Computed values

We ran r²SCAN+rVV10 on isolated Ir_ad on Ru(0001) (biaxial tension, ε = 3%) and found that its nearest-neighbor Ru distance at the saddle point of the minimum-barrier hop is 2.34 Å, its zTS − z_top(clean) for the lowest-barrier hop is 1.69 Å, its atoms-in-molecules (AIM) charge at the saddle point of the minimum-barrier hop is -0.38 e and its absolute value of the Hirshfeld-projected spin moment on the adatom, easiest-hop TS is 0.91 μ_B.